formula & method & lowest q = 0 optical phonon frequency ν$_{opt}$ (minus sign if imaginary) [1/cm] \\
\hline
delta-SnAu & vdW-DF & 44.47 \\